Computed values

Compound, Space group, Theory, Heat of formation [eV per atom], experiment
Mo2 N1 W1, R-3m, DFT (r2SCAN), 0.03, -
Cu1 Ir1 Ti6, Pmna, DFT (r2SCAN), -0.34, -
Cu2 Hg1 O4 Sn2, P-3m1, r2SCAN+rVV10, -0.93, -
As2 S1 Se1 Te1, P21/c, optB86b-vdW, -0.09, -
Bi1 F7 Ru1, P21, r2SCAN+rVV10, -2.27, -
Co1 Mo1 P5 Pd3, P21, r2SCAN+rVV10, -0.46, -
Al1 Ga1 Pt1, P4/nmm, DFT (r2SCAN), -0.81, -
Ni1 O4 Sc2, Fd-3m, r2SCAN+U, -3.03, -
Fe3GeO6, Cm, r2SCAN+U, -1.68, -
Sr3Sc2P4, Pnma, DFT (r2SCAN), -1.38, -
Cu3 Ru3 Ti4, P21/m, DFT (r2SCAN), -0.54, -
Ga8 Mn2 Pd1, P4/mmm, DFT (r2SCAN), -0.21, -
Ni1 S1, Fm-3m, r2SCAN+rVV10, -0.47, "Ni1 S1 (α): formation enthalpy -82 kJ/mol, or -0.425 eV/atom"
Ge2 Sb1 Sn1, C2/m, r2SCAN+rVV10, 0.03, -
Ag3 Ge1 In1 O5, Amm2, DFT (r2SCAN), -1.06, -
As3 Cu2 Sr1 Ta1, Cmce, DFT (r2SCAN), -0.55, -